{"compound": "tetragonal Rh₃W(100) slab", "space_group": "I4/mmm", "system": "t_film = 7.6 Å", "method": "HSE06", "computed band gap [eV]": 0.00}
{"compound": "cubic AgGaLaSc", "space_group": "F4̄3m", "method": "HISS", "computed band gap [eV]": 0.00}
{"compound": "tetragonal Fe₂MnNi", "space_group": "I4/mmm", "method": "HSE06", "remark": "doubtful: it includes the strain energy of another functional's geometry", "formation energy [eV/atom]": 0.27}
{"compound": "monoclinic CsGaSe₂", "space_group": "C2", "system": "neutral Cs vacancy, pure-element reservoirs, 32-atom supercell", "method": "LDA", "remark": "doubtful: it includes the strain energy of another functional's geometry", "formation energy [eV]": 3.77}
{"compound": "Zr5TaZn4", "space_group": "P4/mmm", "system": "(110) surface, 7.1 Å film", "method": "r²SCAN", "mean distance to the nearest neighbour [Å]": 2.831, "distance between the film's outermost nuclei [Å]": 4.960, "shortest distance between two atoms [Å]": 2.766}
{"compound": "monoclinic ClCuSeTe", "space_group": "P2₁/c", "system": "sheet, 1 monolayer", "method": "HSE06+D3", "electron affinity [eV]": 3.84}
{"compound": "Ta2Fe3Co", "space_group": "P63/mmc", "system": "(10-10) surface, 8.1 Å film", "method": "HSE06", "computed band gap [eV]": 0.00}
{"compound": "A15 Mo₃Sn", "system": "Y at the Sn position, 1/8 substitution", "method": "r²SCAN", "lattice constant a [Å]": 5.114, "mean distance from the doped site to its 12 nearest neighbours [Å]": 2.911, "change in volume per atom [%]": 1.226}